Task: estimate the r2SCAN meta-GGA result for $\mathrm{O_{i}}$ in TaN (space group No. 189) (O incorporated from H$_2$O with loss of H$_2$, at its preferred site coordinated to 4 Ta and 6 N) (remark: not checked against measurements).
Answer: solution energy (without zero-point energy) 0.13 eV and solution energy (with zero-point energy) -0.05 eV

Task: estimate the PBE0-D3(BJ) on r2SCAN+rVV10 geometries result for one CO molecule in phosphosilicate glass with one P to eight Si (modelled as Si32P4O74) (at one cell's lowest site, centred 2.76 Å from the nearest atom of the undisturbed glass, closest contact C to O 2.68 Å) (remark: not checked against measurements; the glass is a bond-switching model).
Answer: solution energy (from the free gas, negative if bound) -0.24 eV

Task: estimate the r2SCAN+rVV10 result for one He atom in amorphous SiCN:H with a hydrogen content of 39 at.% (simulation cell Si$_{36}$N$_{22}$C$_{28}$H$_{54}$) (energetically preferred site in one glass model, centered 2.68 Å from the nearest atom of the unperturbed network, closest approach He–H at 2.68 Å) (remark: not checked against measurements; the glass is a bond-switching model).
Answer: solution energy (from the free gas, negative if bound) -0.03 eV and zero-point correction to the solution energy 0.01 eV

Task: estimate the RPBE on rescaled r2SCAN geometries result for $\mathrm{B_{i}}$ in TiN (space group No. 225) (most stable site, B taken from α-rhombohedral B) (remark: not checked against measurements).
Answer: solution energy (without zero-point energy) 4.70 eV

Q: What does rev-vdW-DF2 on r2SCAN+rVV10 geometries give for one HF molecule in FSG (SiOF) with 7 at.% F (modeled as Si$_{36}$F$_8$O$_{68}$) (energetically preferred site in one glass model, centered 2.65 Å from the nearest atom of the unperturbed network, closest approach H–O at 1.71 Å) (remark: not checked against measurements; the glass is a bond-switching model)?
A: The solution energy (from the free gas, negative if bound) is -0.42 eV.

Task: estimate the PBEsol on r2SCAN geometries result for $\mathrm{Ni_{Al}}$ in RuAl (space group No. 221) (remark: not checked against measurements).
Answer: solution energy (against bulk Ni and bulk Al) 1.85 eV

Task: estimate the PBEsol on rescaled r2SCAN geometries result for the N–vacancy complex in Hf (space group No. 194) (relative to the vacancy-free host, N adjacent to 5 Hf, NH$_3$ as N source and H$_2$ as by-product) (remark: not checked against measurements; a site further from the vacancy may bind it more).
Answer: solution energy (without zero-point energy) -0.01 eV and solution energy (with zero-point energy from r2SCAN) -0.43 eV

Task: estimate the r2SCAN meta-GGA result for an additional copper atom in the amorphous InGaZnO$_4$ matrix (charge state +2, E$_F$ at midgap, averaged over the lowest-energy site of each cell) (remark: not checked against measurements; a learned potential made the glass).
Answer: solution energy (against bulk Cu) -0.86 eV and solution energy (against a free Cu atom) -4.76 eV

Q: What does rev-vdW-DF2 on r2SCAN+rVV10 geometries give for one triplet O2 molecule in a-SiO$_2$ (min.-energy site, 1 cell, d(center–nearest atom) = 3.11 Å in pristine glass, min. contact d(O···O) = 3.08 Å) (remark: not checked against measurements; a learned potential made the glass; the search can miss sites where the gas takes an electron or reacts)?
A: The solution energy (from the free gas, negative if bound) is -0.25 eV.

Q: What does PBE0-D3(BJ) on r2SCAN+rVV10 geometries give for one NH3 molecule in BPSG oxide with atomic ratios B/Si = 3/14 and P/Si = 2/14 (simulation cell Si$_{28}$B$_6$P$_4$O$_{75}$) (energetically preferred site in one glass model, centered 2.27 Å from the nearest atom of the unperturbed network, closest approach N–B at 1.67 Å) (remark: not checked against measurements; the glass is a bond-switching model)?
A: The solution energy (from the free gas, negative if bound) is -0.99 eV.

Task: estimate the optB86b-vdW on r2SCAN geometries result for $\mathrm{Zn_{Ta}}$ in TaSi$_2$ (space group No. 180) (remark: not checked against measurements).
Answer: solution energy (against bulk Zn and bulk Ta) 3.54 eV

Q: What does PBEsol on r2SCAN geometries give for $\mathrm{Li_{i}}$ in HfN (space group No. 225) (remark: not checked against measurements)?
A: The solution energy (against bulk Li) is 4.59 eV.

Task: estimate the RPBE on r2SCAN geometries result for $\mathrm{Cu_{i}}$ in MoC (space group No. 187) (remark: not checked against measurements).
Answer: solution energy (against bulk Cu) 5.91 eV

Q: What does optB86b-vdW on r2SCAN geometries give for $\mathrm{Au_{Al}}$ in Al$_3$Sc (space group No. 221) (chemical-potential range limited by precipitation of the pure elements or by vacancies forming spontaneously, without other compounds as competing phases) (remark: not checked against measurements)?
A: The solution energy (Al-rich, Au from bulk Au) is -0.72 eV and the solution energy (Sc-rich, Au from bulk Au) is -1.36 eV.

Task: estimate the r2SCAN+rVV10 on r2SCAN geometries result for an additional silver atom in the amorphous As$_2$Se$_3$ matrix (charge state +1, E$_F$ at midgap, averaged over the lowest-energy site of each cell) (remark: not checked against measurements; a learned potential made the glass; the guest binds to a flaw of the glass in some cells).
Answer: solution energy (against bulk Ag) 0.00 eV and solution energy (against a free Ag atom) -3.17 eV

Task: estimate the r2SCAN meta-GGA result for an extra Rh atom in fluorosilicate glass (SiOF) with 7% F (charge 0, mean over cells' lowest sites) (remark: not checked against measurements; the glass is a bond-switching model).
Answer: solution energy (against bulk Rh) 4.20 eV and solution energy (against a free Rh atom) -1.21 eV

Task: estimate the HSE06 on r2SCAN geometries result for an extra Co atom in amorphous CaMgSi2O6 (charge +2, Fermi level at mid-gap, mean over cells' lowest sites) (remark: not checked against measurements; a learned potential made the glass).
Answer: solution energy (against a free Co atom) -3.69 eV

Task: estimate the optB86b-vdW on r2SCAN geometries result for Au at the N position in ditantalum nitride (space group P-31m) (most stable of the symmetry-inequivalent sites) (remark: not checked against measurements).
Answer: solution energy (against bulk Au and N2) 8.88 eV

Task: estimate the PBEsol on rescaled r2SCAN geometries result for the N–vacancy complex in Mo (space group No. 229) (N coordinated by 5 Mo, vacancy formation energy included, N referenced to gas-phase N$_2$) (remark: not checked against measurements).
Answer: solution energy (without zero-point energy) 1.32 eV and solution energy (with zero-point energy from r2SCAN) 1.34 eV

Task: estimate the PBEsol on r2SCAN geometries result for $\mathrm{Co_{Ta}}$ in Ta$_2$C (space group No. 164) (remark: not checked against measurements).
Answer: solution energy (against bulk Co and bulk Ta) 2.52 eV

Task: estimate the r2SCAN+rVV10 on rescaled r2SCAN geometries result for F trapped at a vacancy of Ru in Ru2Al3 (space group I4/mmm) (F next to 5 Al, including the vacancy's formation, F taken from F2 gas, removed Ru referred to the pure element) (remark: not checked against measurements).
Answer: solution energy (without zero-point energy) -0.81 eV and solution energy (with zero-point energy from r2SCAN) -0.80 eV

Task: estimate the r2SCAN meta-GGA result for $\mathrm{Cu_{i}}$ in IrO$_2$ (space group No. 136) (remark: not checked against measurements; a structure wasn't relaxed in its final electronic state).
Answer: solution energy (against bulk Cu) 2.83 eV

Q: What does DD-PBE0 on r2SCAN geometries give for an interstitial Ni solute atom in hydrogenated amorphous silicon carbonitride SiCN:H (39% H) (charge state +1, E$_F$ at midgap, averaged over the lowest-energy site of each cell) (remark: not checked against measurements; the glass is a bond-switching model; the glass settled further in some cells)?
A: The solution energy (against a free Ni atom) is -1.84 eV.

Q: What does PBEsol on r2SCAN geometries give for an additional copper atom in the amorphous MgSiO$_3$ matrix (charge state +2, E$_F$ at midgap, averaged over the lowest-energy site of each cell) (remark: not checked against measurements; a learned potential made the glass; the glass settled further in some cells)?
A: The solution energy (against bulk Cu) is 2.81 eV and the solution energy (against a free Cu atom) is -1.26 eV.